compound, space group, functional, net magnetic moment [μB/atom]
LuAg2In, Fm-3m, r2SCAN meta-GGA, 0.00